Calculated properties

1. wurtzite GaN (P6_3mc), Al(Ga)–N(i) complex, charge +1, spin 1, about Cs symmetry, nucleus: Ga with 4 N at 1.92 to 1.95 Å, 4.56 Å from the atom with the most spin, mean of 2 alike: r2SCAN on HSE06 geometries (remark: the isotropic part lacks core polarization; in a test radical the isotropic part was over 25% off the all-electron value) isotropic ⁶⁹Ga hyperfine coupling a 7.21 MHz, axial ⁶⁹Ga hyperfine coupling b (A∥ = a + 2b) 1.06 MHz
2. beta-Ga2O3, N(O)–N(O) complex, charge -1, spin 1/2, on the O site with 3 Ga at a mean 1.87 Å and the O site with 3 Ga at a mean 1.87 Å, about C2h symmetry, nucleus: Ga with 1 N at 1.85 Å and 3 O at 1.85 to 1.88 Å, 1.85 Å from the atom with the most spin, mean of 4 alike: PBEsol on HSE06 geometries (remark: this charge is never the stable one; the isotropic part lacks core polarization) isotropic ⁶⁹Ga hyperfine coupling a -75.6 MHz, axial ⁶⁹Ga hyperfine coupling b (A∥ = a + 2b) 2.74 MHz